Calculated properties

LAK run on PdSSe (No. 198) (remark: doubtful: it includes the strain energy of another functional's geometry) finished: mixing enthalpy with respect to Pa-3 PdSe2 and Pa-3 PdS2 = 18.44 meV per atom